DFT results

compound  space group  system  theory  result
barium nonahydridorhenate  P6₃/mmc, no. 194  -  DFT (r2SCAN)  average volume per atom 10 Å³/atom
Cs₂RbV₃F₁₂  P1̄, no. 2  -  r2SCAN+U  one-dimensional rms displacement of Cs atoms at 298 K 0.164 Å; one-dimensional rms displacement of Rb atoms at 298 K 0.131 Å; one-dimensional rms displacement of V atoms at 298 K 0.096 Å; one-dimensional rms displacement of F atoms at 298 K 0.150 Å
SrGeV₂O₈  C2/c, no. 15  T = 300 K  DFT (r2SCAN)  lattice thermal conductivity κL 2.9 W/(m K); monoisotopic lattice thermal conductivity 2.9 W/(m K); lattice thermal conductivity including grain-boundary scattering (100 nm grains) 2.2 W/(m K); lattice component of thermal diffusivity 1.3 mm²/s; isochoric heat capacity per unit volume 2.18 MJ/(m³ K); heat-capacity-weighted anharmonic phonon linewidth as a percentage of frequency 2.5
BaPt(PO₄)₂  C2/m, no. 12  -  DFT (r2SCAN)  clamped-ion dielectric permittivity ε(∞) 3.53; ε_ion 5.32; RI 1.88; birefringence 0.111; electronic zero-frequency reflectivity R(0) 0.093; electronic polarizability 17.7 Å³ per formula unit